DFT results

A sheet of nickel oxide (uniaxially strained in-plane by -1.6%, normal to a shortest lattice vector) was studied in CHGNet 0.3.0 (machine-learned potential), where its energy relative to the unstrained cell equals 1.410 meV/atom and its uniaxial stress, positive in tension equals -0.797 N/m.
HfTiSi2 (Pmc21) (-2% uniaxial strain along [010]) was studied in MACE-MPA-0 (machine-learned potential), where its energy relative to the unstrained cell equals 5.650 meV/atom and its uniaxial stress, positive in tension equals -5.678 GPa.
half-Heusler TiPtGe (F-43m) (+2.4% uniaxial strain along [001]) was studied in PBE, where its energy relative to the unstrained cell equals 3.199 meV/atom and its uniaxial stress, positive in tension equals 2.449 GPa.
Within PET-OMAD-S (machine-learned potential), rhombohedral Ga3PO7 (R3m, #160) ((0001)-plane biaxial strain: +1%) is found to have an energy relative to the unstrained cell of 1.616 meV/atom and a mean in-plane stress, positive in tension of 2.267 GPa.
tetragonal AuMgNa4 (I422, #97) ((110)-plane biaxial strain: -1.5%) was studied in MACE-MPA-0 (machine-learned potential), where its energy relative to the unstrained cell equals 1.614 meV/atom and its mean in-plane stress, positive in tension equals -0.610 GPa.
trigonal SnSi3 (P3m1, #156) (+3.6% strain applied along the [1-100] axis) was studied in PBEsol, where its energy relative to the unstrained cell equals 10.40 meV/atom and its uniaxial stress, positive in tension equals 3.840 GPa.
Within PET-MAD-S 1.6 (machine-learned potential), α-BiB3O6 (C2) (+2.25% biaxial strain in the (100) plane) (remark: doubtful: it relaxed to a cell whose proportions differ from the given one's by over 8%) is found to have an energy relative to the unstrained cell of 2.484 meV/atom and a mean in-plane stress, positive in tension of 1.543 GPa.
monoclinic Sc2YN3 (C2/m, #12) (-1.5% strain applied along the [010] axis) was studied in PET-OMat-S (machine-learned potential), where its energy relative to the unstrained cell equals 2.947 meV/atom and its uniaxial stress, positive in tension equals -5.005 GPa.
orthorhombic Al7PAs6 (Imm2, #44) ((001)-plane biaxial strain: -0.5%) was studied in PET-OMat-S (machine-learned potential), where its energy relative to the unstrained cell equals 0.392 meV/atom and its mean in-plane stress, positive in tension equals -0.550 GPa.
Within PBEsol, Cs2Pb2Cl5Br (Cmmm) (+1.5% shear strain between [010] and [100]) is found to have an energy relative to the unstrained cell of 0.079 meV/atom and a shear stress of 0.044 GPa.
Within PET-OMAD-S (machine-learned potential), rhombohedral WZr3HfC5 (R3m, #160) (-3% strain applied along the [11-20] axis) is found to have an energy relative to the unstrained cell of 13.81 meV/atom and a uniaxial stress, positive in tension of -12.53 GPa.
Within MACE-MPA-0 (machine-learned potential), Ba3SrTa2O9 (P-3m1) (-1.5% biaxial strain in the (0001) plane) is found to have an energy relative to the unstrained cell of 4.208 meV/atom and a mean in-plane stress, positive in tension of -2.857 GPa.
monoclinic Y4AsO4Cl (P2/m, #10) (+1% strain applied along the [010] axis) was studied in r²SCAN, where its energy relative to the unstrained cell equals 0.713 meV/atom and its uniaxial stress, positive in tension equals 1.436 GPa.
Within PBEsol, rhombohedral aluminum carbide (ε = +2% along [0001], all other strain components zero) is found to have an energy relative to the unstrained cell of 5.137 meV/atom and a uniaxial stress, positive in tension of 6.988 GPa.
monoclinic NbTi4N5 (C2/m, #12) ((100)-plane biaxial strain: +0.75%) was studied in PET-OMAD-S (machine-learned potential), where its energy relative to the unstrained cell equals 1.555 meV/atom and its mean in-plane stress, positive in tension equals 3.403 GPa.
A sheet of W2Se3Te (uniaxially strained in-plane by +1.5%, normal to a shortest lattice vector) was studied in Stillinger-Weber (force field), where its energy relative to the unstrained cell equals 2.542 meV/atom and its uniaxial stress, positive in tension equals 1.667 N/m.
Within MACE-MPA-0 (machine-learned potential), ilmenite cadmium titanate (R-3, #148) ((0001)-plane biaxial strain: +2%) is found to have an energy relative to the unstrained cell of 9.148 meV/atom and a mean in-plane stress, positive in tension of 5.894 GPa.
AgInI2 (I4/mcm) (+2% biaxial strain in the (110) plane, other dimensions held) was studied in MACE-MPA-0 (machine-learned potential), where its energy relative to the unstrained cell equals 3.218 meV/atom and its mean in-plane stress, positive in tension equals 0.697 GPa.
cubic cobalt orthosilicate (Fd-3m, #227) ((110)-plane biaxial strain: +0.8%) was studied in rigid-ion Morse (force field), where its energy relative to the unstrained cell equals 1.281 meV/atom and its mean in-plane stress, positive in tension equals 2.625 GPa.
Within PET-OMAD-S (machine-learned potential), tetragonal NbTa2C3 (I4/mmm, #139) ([100]–[001] shear strain: +4.5%) is found to have an energy relative to the unstrained cell of 7.582 meV/atom and a shear stress of 4.973 GPa.
Within r²SCAN, tetragonal VY2PO8 (I-4m2, #119) ((001)-plane biaxial strain: -3%) is found to have an energy relative to the unstrained cell of 20.56 meV/atom and a mean in-plane stress, positive in tension of -8.889 GPa.
Within MACE-MPA-0 (machine-learned potential), cubic thulium nitride (Fm-3m, #225) ([001]–[110] shear strain: +3.6%) is found to have an energy relative to the unstrained cell of 7.535 meV/atom and a shear stress of 4.877 GPa.
Within GFN1-xTB (tight binding), orthorhombic AlGa2As3 (Imm2, #44) ((001)-plane biaxial strain: -1.5%) is found to have an energy relative to the unstrained cell of 2.861 meV/atom and a mean in-plane stress, positive in tension of -1.343 GPa.
t-tellurium ((0001)-plane biaxial strain: -0.8%) was studied in r2SCAN+D3(BJ), where its energy relative to the unstrained cell equals 0.405 meV/atom and its mean in-plane stress, positive in tension equals -0.189 GPa.